| Formula | Symmetry | System | Method | Result |
|---|---|---|---|---|
| PtZrSSe3 | - | sheet | HSE06@PBE | theoretical band gap 1.22 eV |
| VMoS<sub>4</sub> | P-3m1 | +0.5% uniaxial strain parallel to [1-100] | PBE+D3(BJ) | lattice constant a 3.154 Å; lattice constant c 23.62 Å; density 4.505 g/cm³; mean distance to the nearest neighbour 2.369 Å; shortest distance from V to its first shell of neighbours 2.340 Å; longest distance from V to its first shell of neighbours 2.348 Å |
| Bi<sub>2</sub>Te<sub>3</sub> | R-3m | +0.8% (0001) biaxial strain | PET-OMAD-S+D3(BJ) (machine-learned potential) | energy relative to the unstrained cell 0.494 meV/atom; mean in-plane stress, positive in tension 0.289 GPa |
| Zn4HfSnO8 | P2/m | - | MACE-MPA-0 (machine-learned potential) | volume 12.1 Å³/atom |
| gahnite (Al<sub>2</sub>ZnO<sub>4</sub>) | - | -0.8% (001) biaxial strain | DFT (PBE) | theoretical smallest direct gap 3.891 eV |
| ordered ZnSe<sub>0.5</sub>Te<sub>0.5</sub> | P3m1 | - | Stillinger-Weber (force field) | volume 25.6 Å³/atom |
| NbRuBa<sub>2</sub>O<sub>6</sub> | Fm-3m | - | DFT (PBE) | theoretical band gap 0.00 eV |
| RuCo2PtAl4 | Cmmm | -1.5% biaxial strain in the (001) plane, other dimensions held | DFT (PBEsol) | mean distance to the nearest neighbour 2.484 Å; shortest distance from Ru to its first shell of neighbours 2.525 Å; longest distance from Ru to its first shell of neighbours 2.525 Å |